Simulation summary

Within r2SCAN, neutral Cr$_{i}$ in Cr$_{2}$ScRbO$_{8}$ [C2/m, monoclinic] (simulation box of 36 atoms) is found to have a largest atomic shift in the host crystal of 0.770 angstrom.